Computed values

Q: What does PET-OMat-S (machine-learned potential) give for a neutral Te vacancy defect (Vac_Te) (next to 3 Ge and 3 Sb) in a sheet of GeSb2Te4 (GST124) (28-site supercell, all Δμ = 0 relative to the elemental phases)?
A: The formation energy is 1.28 eV.

Task: estimate the HSE06@PBE result for a sheet of InGaSSe (space group R3m) (3 layers).
Answer: theoretical band gap 1.60 eV